compound	system	functional	result
homogeneous gas reaction GeH4 + CH3 → GeH3 + CH4 (abstraction route)	-	ωB97X-D3(BJ)	distance between the Ge and H atoms of the reacting bond in the first reactant 1.53 Å; BO_Mayer(Ge–H) of the reacting bond in reactant 1 0.96; Ge Hirshfeld charge (first reactant) 0.24 e
gaseous GeH2(CO)⁻	doublet, anion of: carbonyldihydridogermanium	ωB97X-D3(BJ)	centre-to-ligand Ge–H distance 1.594 Å; r(Ge-C) 2.105 Å; θ(C–Ge–H) 94 deg; H-Ge-H bond angle 95 deg
the third transition state in the aqueous cleavage of the Ge-H bond of GeH(GeH3)F-H (a cluster model of germanium) by OH⁻	3 further explicit waters, etchant at 1 mol/L, associative path; at this point: H transfer	B3LYP-D4/C-PCM	Ge–H distance to the leaving group 3.366 Å; modulus of the imaginary frequency ωi 754 cm^-1
gaseous Ge2H6	-	PBE0-D3(BJ)	Ge-H bond length (central atom to ligand) 1.528 Å; Ge-Ge distance (centre to ligand) 2.407 Å; q_IAO of the central Ge 0.21 e; QTAIM atomic charge q(Ge) at the central atom 1.01 e
second transition state in the aqueous cleavage of the Ge-H bond of Ge(GeH3)(OH)2-H (a cluster model of germanium) by OH⁻	3 further explicit waters, etchant at 1 mol/L, associative path; at this point: Ge-H breaks	B3LYP-D4/C-PCM	Ge–H distance to the leaving group 2.564 Å; modulus of the imaginary frequency ωi 202 cm^-1
gaseous GeH3(iPr)⁺	doublet, cation of: isopropylgermane	ωB97X-D3(BJ)	centre-to-ligand Ge–H distance 1.522 Å; centre-to-ligand Ge–C distance 2.250 Å; minimum bond angle θ(C–Ge–H) 99 deg; largest ∠C–Ge–H 100 deg; H-Ge-H bond angle 117 deg
gaseous GeHFCl⁻	singlet, anion of: chlorofluorogermyl radical	ωB97X-D3(BJ)	r(Ge-H) 1.618 Å; r(Ge-F) 1.829 Å; r(Ge-Cl) 2.338 Å; θ(Cl–Ge–F) 97 deg; θ(Cl–Ge–H) 92 deg; θ(F–Ge–H) 94 deg
gaseous GeH3(OSiMe3)⁺	doublet, cation of: (trimethylsiloxy)germane	ωB97X-D3(BJ)	centre-to-ligand Ge–H distance 1.527 Å; r(Ge-O) 1.829 Å; θ_min(H–Ge–H) 113 deg; max. bond angle H-Ge-H 115 deg; minimum bond angle θ(H–Ge–O) 104 deg; largest ∠H–Ge–O 105 deg
second transition state in the aqueous oxidation of the Ge-H bond of Ge(SiH3)2F-H (a cluster model of SiGe) by HO2⁻	3 further explicit waters, etchant at 1 mol/L, multistep oxidation; at this point: Ge-O forms, H-O forms, Ge-H breaks, O-O breaks and H transfer	B3LYP-D4/C-PCM	Ge–H distance to the leaving group 1.662 Å; modulus of the imaginary frequency ωi 898 cm^-1
the second transition state in the aqueous cleavage of the Ge-H bond of Ge(SiH3)(OH)2-H (a cluster model of SiGe) by water	3 further explicit waters, in pure water, associative path; at this point: Ge-H breaks and H transfer	B3LYP-D4/C-PCM	Ge–H distance to the leaving group 1.849 Å; modulus of the imaginary frequency ωi 1013 cm^-1
second transition state in the aqueous oxidation of the Ge-H bond of GeH(GeH3)F-H (a cluster model of germanium) by H2O2	3 further explicit waters, etchant at 1 mol/L, multistep oxidation; at this point: H-O forms, Ge-H breaks and O-O breaks	B3LYP-D4/C-PCM	Ge–H distance to the leaving group 1.618 Å; modulus of the imaginary frequency ωi 742 cm^-1
transition state in the aqueous oxidation of the Ge-H bond of GeH(GeH3)2-H (a cluster model of germanium) by H2O2 with NH3	3 further explicit waters, etchant at 1 mol/L, its parts already together, one-step oxidation; at this point: Ge-O forms, H-O forms, Ge-H breaks, O-O breaks and H transfer	B3LYP-D4/C-PCM	Ge–H distance to the leaving group 1.654 Å; modulus of the imaginary frequency ωi 768 cm^-1; bond-forming Ge–O distance 2.870 Å; bond angle between the attacking and departing groups 12 deg
the first intermediate in the aqueous cleavage of the Ge-H bond of Ge(GeH3)F2-H (a cluster model of germanium) by HF2⁻	3 further explicit waters, etchant at 1 mol/L, associative path; at this point: adduct	B3LYP-D4/C-PCM	Ge–H distance to the leaving group 1.533 Å
transition state in the aqueous oxidation of the Ge-H bond of GeH2(GeH3)-H (a cluster model of germanium) by peracetic acid	3 further explicit waters, etchant at 1 mol/L, one-step oxidation; at this point: Ge-O forms, H-O forms, Ge-H breaks, O-O breaks and 2 H transfers	B3LYP-D4/C-PCM	Ge–H distance to the leaving group 1.634 Å; modulus of the imaginary frequency ωi 796 cm^-1; bond-forming Ge–O distance 2.976 Å; bond angle between the attacking and departing groups 10 deg
the intermediate in the aqueous oxidation of the Ge-H bond of Ge(GeH3)2F-H (a cluster model of germanium) by H2O2	3 further explicit waters, etchant at 1 mol/L, multistep oxidation; at this point: adduct	B3LYP-D4/C-PCM	Ge–H distance to the leaving group 1.542 Å; new-bond length d(Ge–O) 2.023 Å; entering group–reaction centre–leaving group bond angle 84 deg
intermediate in the aqueous cleavage of the Ge-H bond of GeH(GeH3)F-H (a cluster model of germanium) by F⁻	3 further explicit waters, etchant at 1 mol/L, associative path; at this point: adduct	B3LYP-D4/C-PCM	Ge–H distance to the leaving group 1.537 Å
gaseous GeH2(OH)2⁺	doublet, cation of: dihydroxygermane	ωB97X-D3(BJ)	centre-to-ligand Ge–H distance 1.511 Å; centre-to-ligand Ge–O distance 1.832 Å; H-Ge-H bond angle 127 deg; minimum bond angle θ(H–Ge–O) 107 deg; largest ∠H–Ge–O 114 deg; O-Ge-O bond angle 74 deg
gaseous GeHMe2⁻	singlet, anion of: hydridodimethylgermanium	ωB97X-D3(BJ)	centre-to-ligand Ge–H distance 1.619 Å; centre-to-ligand Ge–C distance 2.046 Å; C-Ge-C bond angle 96 deg; minimum bond angle θ(C–Ge–H) 95 deg; largest ∠C–Ge–H 96 deg
gaseous GeH3F	name: fluorogermane	ωB97X-D3(BJ)	centre-to-ligand Ge–H distance 1.530 Å; r(Ge-F) 1.746 Å; θ(F–Ge–H) 106 deg; H-Ge-H bond angle 112 deg
gaseous GeHBr3⁻	doublet, anion of: tribromogermane	ωB97X-D3(BJ)	r(Ge-H) 1.554 Å; min. Ge-Br distance (centre to ligand) 2.390 Å; longest Ge(center)–Br(ligand) distance 2.525 Å; θ_min(Br–Ge–Br) 105 deg; max. bond angle Br-Ge-Br 145 deg; minimum bond angle θ(Br–Ge–H) 96 deg
gaseous GeH2(NHMe2)⁺	doublet, cation of: (dimethylamine)dihydridogermanium	ωB97X-D3(BJ)	centre-to-ligand Ge–H distance 1.537 Å; r(Ge-N) 1.993 Å; H-Ge-H bond angle 117 deg; minimum bond angle θ(H–Ge–N) 101 deg; largest ∠H–Ge–N 102 deg
transition state for the gas-phase protolysis reaction GeH4 + HCOOH → GeH3OCHO + H2	S = 0 pathway	ωB97X-D3(BJ)	d(Ge–H) of the breaking bond 1.84 Å; bond order (Mayer) of the Ge–H bond undergoing cleavage 0.40; d(H–O) of the breaking bond 1.34 Å; bond order (Mayer) of the H–O bond undergoing cleavage 0.31; r(Ge–O) for the bond being formed 2.06 Å; Ge–O Mayer bond order (forming bond) 0.52
the second transition state in the aqueous cleavage of the Ge-H bond of Ge(GeH3)2F-H (a cluster model of germanium) by HF2⁻	3 further explicit waters, etchant at 1 mol/L, associative path; at this point: Ge-H breaks and H transfer	B3LYP-D4/C-PCM	Ge–H distance to the leaving group 1.948 Å; modulus of the imaginary frequency ωi 509 cm^-1
second transition state in the aqueous cleavage of the Ge-H bond of Ge(GeH3)(OH)2-H (a cluster model of germanium) by HF	3 further explicit waters, etchant at 1 mol/L, associative path; at this point: Ge-H breaks and H transfer	B3LYP-D4/C-PCM	Ge–H distance to the leaving group 1.815 Å; modulus of the imaginary frequency ωi 678 cm^-1
gaseous GeHCl⁻	doublet, anion of: chlorogermylene	ωB97X-D3(BJ)	r(Ge-H) 1.613 Å; r(Ge-Cl) 2.346 Å; θ(Cl–Ge–H) 93 deg
product complex of the vapor-phase ligand redistribution GeH4 + AlCl3 → GeH3Cl + AlHCl2	total electron spin 0	ωB97X-D3(BJ)	Ge–H distance (bond broken in the reaction) 4.81 Å; bond order (Mayer) of the Ge–H bond broken on going from reactants to products 0.00; Al–Cl distance (bond broken in the reaction) 2.41 Å; bond order (Mayer) of the Al–Cl bond broken on going from reactants to products 0.48; Ge–Cl separation for the bond created by the reaction 2.23 Å; Mayer bond order (MBO) of the Ge–Cl bond created during the reaction 0.78
transition state in the aqueous oxidation of the Ge-H bond of GeH2(SiH3)-H (a cluster model of SiGe) by H2O2	3 further explicit waters, etchant at 1 mol/L, one-step oxidation; at this point: Ge-O forms, H-O forms, Ge-H breaks, O-O breaks and 4 H transfers	B3LYP-D4/C-PCM	Ge–H distance to the leaving group 1.678 Å; modulus of the imaginary frequency ωi 856 cm^-1; bond-forming Ge–O distance 2.931 Å; bond angle between the attacking and departing groups 9 deg
gaseous GeH⁺	singlet, cation of: germylidyne radical	ωB97X-D3(BJ)	r(Ge-H) 1.580 Å
homogeneous gas reaction GeH4 + OH → GeH3 + H2O (abstraction route)	-	ωB97X-D3(BJ)	distance between the Ge and H atoms of the reacting bond in the first reactant 1.53 Å; BO_Mayer(Ge–H) of the reacting bond in reactant 1 0.96; Ge Hirshfeld charge (first reactant) 0.24 e
intermediate in the aqueous cleavage of the Ge-H bond of Ge(GeH3)F2-H (a cluster model of germanium) by HF	3 further explicit waters, etchant at 1 mol/L, associative path; at this point: adduct	B3LYP-D4/C-PCM	Ge–H distance to the leaving group 1.532 Å
second intermediate in the aqueous cleavage of the Ge-H bond of GeH(SiH3)(OH)-H (a cluster model of SiGe) by F⁻	3 further explicit waters, etchant at 1 mol/L, associative path; at this point: with the bond broken and a new group on the center	B3LYP-D4/C-PCM	Ge–H distance to the leaving group 3.493 Å; new-bond length d(Ge–F) 1.831 Å; entering group–reaction centre–leaving group bond angle 101 deg
second transition state in the aqueous oxidation of the Ge-H bond of Ge(SiH3)2(OH)-H (a cluster model of SiGe) by HO2⁻	3 further explicit waters, etchant at 1 mol/L, multistep oxidation; at this point: H-O forms, Ge-H breaks and O-O breaks	B3LYP-D4/C-PCM	Ge–H distance to the leaving group 1.656 Å; modulus of the imaginary frequency ωi 861 cm^-1